Computed values

Within GW (G₀W₀@r2SCAN), the Pb_Cu defect in K2CuNbS4 [No. 70] (1 in 4) is found to have a computed energy separation between the highest filled and lowest empty states of 1.519 eV.